First-principles data

| Compound | Case | Theory | Remark | Distance from Pt to its nearest atom [Å] |
|---|---|---|---|---|
| excess Pt atom in non-crystalline Al₂O₃ | charge +3 e, most stable site in each amorphous cell, cell-averaged | r2SCAN meta-GGA | this method missed its lab check; a learned potential made the glass | 1.96 |